- orthorhombic WMoO6 [Amm2, No. 38], -0.8% isotropic strain within the (001) plane: PBE energy relative to the unstrained cell 1.552 meV/atom, mean in-plane stress, positive in tension -2.149 GPa